La<sub>5</sub>As<sub>3</sub> in #193; GGA-PBEsol; mean atomic volume 27.6 Å³/atom
AlZn<sub>2</sub>Cu<sub>5</sub> in #139; vdW-DF2; mean atomic volume 13.5 Å³/atom
Al<sub>4</sub>Ti<sub>8</sub>CN<sub>3</sub> in #164, -3% uniaxial strain along [1-100]; GGA-PBEsol; mean atomic volume 12.8 Å³/atom
InPt<sub>2</sub> in #139, at 15 GPa; SCAN+rVV10; mean atomic volume 15.2 Å³/atom
ZnHgPbTe<sub>3</sub> in #107, at 2 GPa; PET-MAD-S 1.6 (machine-learned potential); mean atomic volume 28.1 Å³/atom
Al<sub>2</sub>CuCoRu<sub>2</sub>Ti<sub>2</sub> in #115; r²SCAN; mean atomic volume 13.3 Å³/atom
Mg2Zr2AgPdIn2 in P-4m2; r²SCAN; mean atomic volume 19.9 Å³/atom
Sn<sub>4</sub>Cu<sub>4</sub>Pt<sub>3</sub>NiSc<sub>4</sub> in #215, +1% biaxial strain in the (001) plane; PET-OMat-S (machine-learned potential); mean atomic volume 17.0 Å³/atom
NiUBa<sub>2</sub>O<sub>6</sub> in #225; PBEsol+U; mean atomic volume 14.3 Å³/atom
RhTa<sub>5</sub> in #65, +2% uniaxial strain along [100]; HSE03; mean atomic volume 17.3 Å³/atom
Mn2Ir2Co2GaSi in P-4m2, +1.5% biaxial strain in the (001) plane; HISS; mean atomic volume 13.2 Å³/atom
FeSc<sub>3</sub>O<sub>6</sub> in #36; PET-OMat-S (machine-learned potential) (remark: not the ground state); mean atomic volume 11.4 Å³/atom
Sn<sub>3</sub>Ag<sub>2</sub>GeAs<sub>6</sub> in #1; HSE; mean atomic volume 26.8 Å³/atom
CuSrH<sub>4</sub> in #140; r²SCAN; mean atomic volume 12.1 Å³/atom
CoPS in #31; WC; mean atomic volume 13.2 Å³/atom
TiMnSb<sub>2</sub> in #164; HSE; mean atomic volume 22.2 Å³/atom
NbZrN2 in C2/m; r²SCAN; mean atomic volume 11.4 Å³/atom
CH2P4 in P1; rev-vdW-DF2; mean atomic volume 18.3 Å³/atom
InSc4N5 in I4/m, -1.5% biaxial strain in the (001) plane; r²SCAN; mean atomic volume 11.5 Å³/atom
Ni<sub>6</sub>CoFe in #123; r²SCAN; mean atomic volume 10.8 Å³/atom
C<sub>16</sub>H<sub>12</sub>N<sub>8</sub>O<sub>2</sub> in #2; HSE06+D3(BJ); mean atomic volume 9.7 Å³/atom
MnRb<sub>2</sub>CsO<sub>4</sub> in #121, at 1 GPa; r²SCAN; mean atomic volume 20.9 Å³/atom
Fe<sub>2</sub>MoCrAs<sub>4</sub> in #6; HSE; mean atomic volume 15.8 Å³/atom
SnAuPd<sub>2</sub> in #123; GGA-PBEsol; mean atomic volume 16.5 Å³/atom